Simulation summary

formula; system; method; remark; 0 K thermochemical threshold energy [eV]
gas-phase dissociative ionization e⁻ + Al(EtCp)Me2 → Al(EtCp)Me⁺ + CH3 + 2 e⁻; -; PBE0-D3(BJ)//ωB97X-D3(BJ); not checked against measurements; 8.06
the gas-phase dissociative electron attachment e⁻ + In(CF3) → In + CF3⁻; -; B2GP-PLYP-D3(BJ)//ωB97X-D3(BJ); not checked against measurements; 0.77
electron-impact dissociative attachment of GeHCl₂ gas forming GeHCl and Cl⁻; -; r2SCAN-D4//ωB97X-D3(BJ); not checked against measurements; -0.77
the gas-phase dissociative ionization e⁻ + TiF3(NH2) → TiF2(NH2)⁺ + F + 2 e⁻; -; B2GP-PLYP-D3(BJ)//ωB97X-D3(BJ); not checked against measurements; 13.83
the gas-phase ion-pair formation e⁻ + Hguan → CH3CHNHC(N(CH3)2)NCH(CH3)2⁺ + CH3⁻ + e⁻; parent molecule: N,N'-diisopropyl-N'',N''-dimethylguanidine; ωB97M-V//ωB97X-D3(BJ); not checked against measurements; 8.91
the gas-phase dissociative electron attachment e⁻ + SiCl2BrI → SiCl2I + Br⁻; -; r2SCAN-D4//ωB97X-D3(BJ); not checked against measurements; 0.36
gas-phase ion-pair formation e⁻ + n-C3F7OCF=CF2 → CF2CFOCF2CF2⁺ (rearranged) + CF3⁻ + e⁻; parent molecule: perfluoro(propyl vinyl ether); B2GP-PLYP-D3(BJ)//ωB97X-D3(BJ); not checked against measurements; 10.33
the gas-phase dissociative electron attachment e⁻ + SiH2(SMe2) → SiH2⁻ + Me2S; -; CCSD(T)//ωB97X-D3(BJ); not checked against measurements; 0.01
gas-phase dissociative electron attachment e⁻ + Si(O)MeCl → Si(O)Me + Cl⁻; -; PBE0-D3(BJ)//ωB97X-D3(BJ); not checked against measurements; 0.99
gas-phase dissociative ionization e⁻ + RhCp(PMe3) → RhCp + PMe3⁺ + 2 e⁻; -; PBE0-D3(BJ)//ωB97X-D3(BJ); "not checked against measurements; a ground state's spin is unsure"; 9.60
the gas-phase dissociative electron attachment e⁻ + CHI → CI + H⁻; -; r2SCAN-D4//ωB97X-D3(BJ); "not checked against measurements; a ground state's spin is unsure"; 2.61
gas-phase dissociative electron attachment e⁻ + SnHEt3 → SnHEt2⁻ + C2H5; -; ωB97M-V//ωB97X-D3(BJ); not checked against measurements; 1.09
gas-phase S⁺ formation via e⁻ + CoS → Co + S⁺ + 2e⁻; -; PBE0-D3(BJ)//ωB97X-D3(BJ); "not checked against measurements; the double hybrid and the other functionals disagree"; 13.98
gas-phase DEA reaction e⁻ + CoH → Co⁻ + H; -; B2GP-PLYP-D3(BJ)//ωB97X-D3(BJ); "not checked against measurements; the double hybrid and the other functionals disagree; spin-contaminated; an electronic state is unsure"; 0.98
gas-phase dissociative ionization e⁻ + In(MeCp)Me → In(MeCp)⁺ + CH3 + 2 e⁻; -; B2GP-PLYP-D3(BJ)//ωB97X-D3(BJ); "not checked against measurements; a structure keeps a stray imaginary mode"; 7.61
gas-phase dissociative ionization e⁻ + TaMeCl2 → TaMeCl + Cl⁺ + 2 e⁻; -; CCSD(T)//ωB97X-D3(BJ); "not checked against measurements; a ground state's spin is unsure"; 17.99